Compound & Space group & Functional & Remark & Result \\
\hline
GaAl4N5 & Imm2 & HSE06+BSE & - & real part of the complex refractive index at 589 nm with excitonic effects 2.235 \\
hexagonal Mg4IrPtSi2 & P-6m2, #187 & GGA-PBEsol & - & mean atomic volume 16.6 Å3/atom \\
tetragonal NbAg3 & P4/nmm, #129 & PET-OMat-S (machine-learned potential) & - & incompressibility 103 GPa \\
cubic ZrTiV4 & F-43m, #216 & r²SCAN & - & mean atomic volume 15.6 Å3/atom \\
GeSi3 & Pmm2 & GGA-PBEsol & doubtful: the gap is so narrow that the bands may be crossed or inverted & theoretical bandgap 0.10 eV \\
cubic Nb4Rh4Sn3Sb & P-43m, #215 & PET-OMat-S (machine-learned potential) & - & mean atomic volume 19.9 Å3/atom \\
rhombohedral Ta3N2 & R-3c, #167 & r²SCAN & - & DOS near E_F (about ±0.2 eV) 0.428 states/eV per atom \\
monoclinic Sr2MgTeO6 & C2/m, #12 & r²SCAN & - & mean electronic dielectric constant ε_∞ 3.458; long-wavelength refractive index n_∞ averaged over polarisation directions 1.860 \\